Calculated properties

compound  symmetry  case  method  remark  result
pristine Ru(0001) slab  -  band of the in-plane vibration of H bonded to three Ru (the higher in wavenumber of 2 such; one mode per cell) at the reacting site after the step SiHMe3 → SiMe3* + H*, 1.0 nm² cell  PBEsol  such values missed their lab check in r2SCAN+rVV10; the product may have lower forms  harmonic frequency ω 855 cm^-1
bare monoclinic HfO2(-111)  -  band of the antisymmetric Hf-O stretch of O bonded to three Hf (mixed with the antisymmetric Hf-O stretch of O bonded to two Hf; skeletal bend at Hf bonded to seven O; one mode per cell) at the reacting site after the step HfCl3* → HfCl2* + Cl* (earlier: HfCl4 dissociates at its bond to Cl), 1.3 nm² cell  PBEsol  such values missed their lab check in r2SCAN+rVV10; the product may have lower forms; less sure, as it couples to atoms that were held  harmonic frequency ω 627 cm^-1
Si (001) (2×1 phase, H-capped elsewhere)  -  band of the Si-Cl stretch of Cl bonded to Si (one mode per cell) at the reacting site after the step BCl3(g) → BCl2* + Cl* (at the two atoms of one dimer (bare Si and bare Si)), 2.4 nm² cell  PBEsol  the product may have lower forms  harmonic frequency ω 515 cm^-1
low-cristobalite SiO₂(101) (single-silanol coverage: 4.9 nm⁻²)  -  band of the skeletal bend at C bonded to O and Ru (mixed with the skeletal bend at Ru bonded to seven C and O; skeletal bend at CH bonded to two C and Ru; the highest in wavenumber of 3 such; 2 modes per cell) at the reacting site before the step O-Ru(C5H5)(CO)2* + H2O → O-Ru(OH)(CO)2* + CpH (earlier: RuCpEt(CO)2 binds at O-H and loses Et as C2H6), 1.6 nm² cell  r2SCAN+rVV10  such values missed their lab check in r2SCAN+rVV10  intensity-weighted average harmonic wavenumber 581 cm^-1; harmonic wavenumber ν̃ of the deuterated analogue (D instead of H) 561 cm^-1
C-type Y₂O₃  -  Ca_Y–N_O pair, charge +3, C1 symmetry, local vibrational mode: the 3rd highest of 3, mostly of atoms other than the defect's N  r²SCAN  its lab check passed, but had no case like this  harmonic frequency ω 689 cm^-1; harmonic vibrational frequency with the defect's ¹⁴N replaced by ¹⁵N 687 cm^-1
amorphous InGaZnO4 with 6.9 OH per nm²  -  band of the bend of OH bonded to two Zn (mixed with the bend of OH bonded to Ga and In; the lower in wavenumber of 2 such; one mode per cell) at the reacting site before the step O-H* + O-AlMe2* → (O)2AlMe* + CH4 (earlier: AlMe3 monomer binds at O-H and loses Me as CH4), 1.2 nm² cell  PBEsol  such values missed their lab check in r2SCAN+rVV10; one small patch, and a learned potential made the glass  harmonic frequency ω 830 cm^-1
wurtzite AlN  No. 186  Li_Al–Si_Al pair, charge -1, C1 symmetry, local vibrational mode: the only one, mainly a stretch of N-Si  RPBE at r2SCAN's lattice  may lie within the host's longitudinal optical band  harmonic frequency ω 918 cm^-1
wurtzite GaN  P63mc  B on Ga's site next to a vacancy of Ga, charge -1, C1 symmetry, local vibrational mode: the 3rd highest of 6 found about its light atoms, in a phonon gap  PBEsol at r2SCAN's lattice  its lab check passed, but had no case like this  harmonic frequency ω 469 cm^-1
hydroxylated alpha-Al₂O₃ (0001) carrying 15.3 × 10¹⁴ bridging OH/cm²  -  band of the C-C stretch of CH bonded to two C and Hf (mixed with the bend of CH bonded to two C and Hf; C-C stretch of CH3 bonded to C; the highest in wavenumber of 4 such; one mode per cell) at the reacting site after the step O-H* + Hf(MeCp)2Me(OMe) → O-Hf(MeCp)2(OMe)* + CH4, 1.4 nm² cell  r2SCAN+rVV10  such values missed their lab check in r2SCAN+rVV10; the product may have lower forms  harmonic frequency ω 1526 cm^-1; harmonic wavenumber ν̃ of the deuterated analogue (D instead of H) 1483 cm^-1
4H-SiC  -  Mg_Si–Oᵢ pair, 4H polytype, charge +1, Cs symmetry, local vibrational mode: the only one, mainly a stretch of C-O  PBEsol at r2SCAN's lattice  -  harmonic frequency ω 1280 cm^-1
Ir(111), with a quarter layer of O in fcc hollows (2×2)  -  band of the bend of CH bonded to two C and Ru (mixed with the C-C stretch of CH bonded to two C and Ru; the 2nd highest in wavenumber of 6 such; one mode per cell) at the reacting site after the step Ru(EtCp)2 → C14H17Ru* + H* (Ru(EtCp)2 dissociates at a C-H bond of an ethyl's CH3), 1.0 nm² cell  r2SCAN+rVV10  such values missed their lab check in r2SCAN+rVV10; the product may have lower forms  harmonic frequency ω 1414 cm^-1
β-Si3N4(0001) with 6.0 NH2 and 6.0 NH per nm²  -  band of the Si-C stretch of CH2 bonded to C and Si (2 modes per cell) at the reacting site after the step N-H* + Si(nPr)Cl3 → N-Si(nPr)Cl2* + HCl, 1.5 nm² cell  r2SCAN+rVV10  such values missed their lab check in r2SCAN+rVV10; the product may have lower forms  intensity-weighted average harmonic wavenumber 739 cm^-1
Ge(100)-2×1 saturated with one SH and one H per dimer (SH groups aligned on one side of the row)  -  band of the skeletal bend at Mo bonded to Cl, two O and S (one mode per cell) at the reacting site after the step S-H* + MoO2Cl2 → S-MoO2Cl* + HCl, 1.3 nm² cell  rev-vdW-DF2  the product may have lower forms  harmonic frequency ω 298 cm^-1
diamond(111), with one H on each top C atom  -  band of the antisymmetric Si-C stretch of CH3 bonded to Si (2 modes per cell) at the reacting site after the step C-H* + SiMe3(NMe2) → C-SiMe3* + HNMe2, 0.9 nm² cell  rev-vdW-DF2  the product may have lower forms  intensity-weighted average harmonic wavenumber 641 cm^-1